DFT results

Within r2SCAN with HSE06 band edges, Ag vacancy in Sr2YAg5S6 (space group C2/m) (site 4i at 0.35 0 0.04, in the growth that favours it most) is found to have a defect formation energy of the 0 charge state for E_F at the valence band edge of 1.12 eV and a defect formation energy of the -1 charge state for E_F at the valence band edge of 1.18 eV.
Within DFT (r2SCAN), the (110) surface of MnCoGa (space group I4mm) (ending in MnCoGa over MnCoGa) is found to have a mean in-plane tensile surface stress of 2.7 N/m.
Within DFT (r2SCAN), the (001) tetragonal Hf-Pd-In-Bi compound Hf2Pd2InBi surface (space group I-42d) (terminated by 2 Pd over Hf2InBi) is found to have a workfunction of 3.82 eV.
Within DD-RSH-CAM, Sb on Se's site in Ge4Se9 (space group Pca21) (site 4a at 0.15 0.34 0.48) is found to have a charge-state transition level (+/0) referenced to the VBM of 1.13 eV, a charge-state transition level (+/0) under the CBM of 1.89 eV, a charge-state transition level (0/-) referenced to the VBM of 2.01 eV and a charge-state transition level (0/-) under the CBM of 1.01 eV.
Within r2SCAN+rVV10, a randomly mixed alloy of AgIn(Te1−xSex)2 (x = 0.75) (space group I-42d) is found to have an E_f of -0.45 eV/atom.
Within hybrid DFT (HSE06), N on O's site in PdSe2O5 (space group C2/c) (site 8f at 0.13 0.23 0.51) is found to have a charge-state transition level (0/-) referenced to the VBM of 1.47 eV and a charge-state transition level (0/-) under the CBM of 1.39 eV.
the (001) triclinic ordered Ge0.3125Si0.6875 surface (space group P1) (terminated by Si over Ge, Si and Ge) was studied in DFT (r2SCAN), where its workfunction equals 4.51 eV.
Within hybrid DFT (HSE06), the (110) cubic ordered AlSb0.125As0.875 surface (space group F-43m) (terminated by Al4As4 over Al4SbAs3, from the bulk band edges) is found to have a VBM depth below vacuum of 5.53 eV.
the (110) cubic Tb-Os-Ga compound TbOsGa3 surface (space group Pm-3m) (terminated by 2 Ga over Tb2Os2 and, on the other side, terminated by TbOsGa5 over 2 Ga) was studied in DFT (r2SCAN), where its average surface energy equals 1.50 J m-2 and its average of the principal surface stresses (mean of both faces, tension positive) equals 2.3 N/m.
Within DD-RSH-CAM, N on the O site in monoclinic AuAsOS (space group P21) (on the 2a site, fractional coordinates 0.3, 0.63, 0.62) is found to have a charge-state transition level (+/0) referenced to the VBM of 0.16 eV, a charge-state transition level (+/0) under the CBM of 3.40 eV, a charge-state transition level (0/-) referenced to the VBM of 1.50 eV and a charge-state transition level (0/-) under the CBM of 2.06 eV.
Within r2SCAN with HSE06 band edges, a Te monovacancy in trigonal BaGeTeO6 (space group P312) is found to have a 0–0 transition energy for hole capture starting from charge state -1 of 2.61 eV, a d_FC (hole capture, initial charge state -1) of 1.46 eV, a PL band maximum ħω_max for radiative capture of a VBM hole in charge state -1 of 1.15 eV and a luminescence band width at 300 K for capture of a hole by the defect with charge -1 of 0.68 eV.
WSeS (space group P-3m1) was studied in r2SCAN+rVV10, where its exfoliation energy equals 23.0 meV/Å², its exfoliation energy equals 69 meV per atom, its ΔV_vac across the monolayer equals 0.72 eV, its layer thickness between outermost atomic planes equals 3.23 Å and its single-layer strain on separation from the parent crystal equals 0.0 %.
Interstitial Cu in CaF2 (space group Pnma) was studied in r2SCAN with HSE06 band edges (remark: further charges may be stable), where its charge-state transition level (2+/+) referenced to the VBM equals 3.52 eV, its charge-state transition level (2+/+) under the CBM equals 6.49 eV, its charge-state transition level (+/-) referenced to the VBM equals 7.01 eV and its charge-state transition level (+/-) under the CBM equals 3.00 eV.
Within r2SCAN+rVV10 with HSE06 band edges, N on Se's site in Sr4Se3S (space group R-3m) (site 6c at 0 0 0.25) is found to have a charge-state transition level (+/0) referenced to the VBM of 0.49 eV, a charge-state transition level (+/0) under the CBM of 2.60 eV, a charge-state transition level (0/-) referenced to the VBM of 1.40 eV and a charge-state transition level (0/-) under the CBM of 1.69 eV.
the (40-1) monoclinic ordered SiTe0.5Se1.5 surface (space group Cm) (terminated by Se over Te, from the bulk band edges) was studied in hybrid DFT (HSE06), where its electron affinity χ equals 3.82 eV.
F on the O site in rhombohedral bismuth scandium oxide BiScO3 (space group R3c) was studied in r2SCAN with HSE06 band edges, where its 0–0 transition energy for hole capture starting from charge state 0 equals 3.44 eV, its d_FC (hole capture, initial charge state 0) equals 1.56 eV, its mean energy of the phonons coupled to hole capture by a centre of charge 0 equals 31 meV, its lower bound on the electron–phonon coupling strength (Huang–Rhys S) for hole capture at defect charge 0 equals 50.4, its classical barrier for nonradiative hole capture in charge state 0 equals 0.57 eV and its PL band maximum ħω_max for radiative capture of a VBM hole in charge state 0 equals 1.89 eV.